First-principles data

Calculations on W3SeS5 [Cmc21, #36] with HSE yield a computed lowest direct bandgap of 1.69 eV.